InRh3Zr2 in #164 by r²SCAN => volume 17.3 Å³/atom
Rb2MnSnS4 in I-4 by r2SCAN+rVV10 => sizes of spin moments (with spin-orbit coupling, Mn) 4.16 μB
C10H9Cl2N3Zn in P-1 by r2SCAN+rVV10 => calculated band gap 3.16 eV
CaF5Ni in #15 by r2SCAN+U => electron density of states mass 6.8 m_e, effective density of conduction states at 300 K 4.5e+20 per cm³, distance to the next conduction band of its spin 1.44 eV, hole mass 2.8 m_e, hole density of states mass 6.7 m_e, effective density of valence states at 300 K 4.3e+20 per cm³
Ti3Rh in Immm by r²SCAN => field gradient Vzz (Rh) 6.67 ×10²¹ V/m², field gradient's asymmetry (Rh) 0.38
LaAu2Zn4 in Cmmm by r²SCAN => absorption of a small sphere in water (400 to 700 nm) 17 μm²/μm³, absorption of a small sphere in water (700 to 1350 nm) 4.3 μm²/μm³
C13H13F3O2 in #2 by r2SCAN+rVV10 => elastic constant (C45) -0.5 GPa, elastic constant (C46) -0.7 GPa, elastic constant (C56) 1.3 GPa
Ga2LiPt in #225 by r²SCAN => electrons per atom (filled shells, Pt 5d) 9.0, band centre from the Fermi level (filled shells, Pt 5d) -4.10 eV, electrons per atom (filled shells, Ga 4s) 1.1, band centre from the Fermi level (filled shells, Ga 4s) -7.15 eV, electrons per atom (filled shells, Ga 4p) 2.3, band centre from the Fermi level (filled shells, Ga 4p) -4.05 eV
Al6Ga12Mg in #166 by r²SCAN => field gradient Vzz (Mg) -2.37 ×10²¹ V/m², field gradient's asymmetry (Mg) 0.00, quadrupole coupling size (Mg) 11.4 MHz, highest NQR line (Mg) 3.42 MHz, field gradient Vzz (Al) 0.69 ×10²¹ V/m², field gradient's asymmetry (Al) 0.46
CuSe2Zn in #160 by r²SCAN => wavelength (dip in reflectance) 570 nm, reflectance (dip in reflectance) 3 %
PtSeTe2Y4 in #10 by r2SCAN+rVV10 => elastic constant (C11) 111 GPa, elastic constant (C12) 38.2 GPa, elastic constant (C13) 44.6 GPa, elastic constant (C22) 119 GPa, elastic constant (C23) 50.2 GPa, elastic constant (C33) 104 GPa
Ba2NdO6Sb in #225 by r²SCAN (remark: 4f levels left out) => energy above hull 5 meV/atom, density 6.65 g/cm³, formation energy with spin-orbit coupling -2.844 eV/atom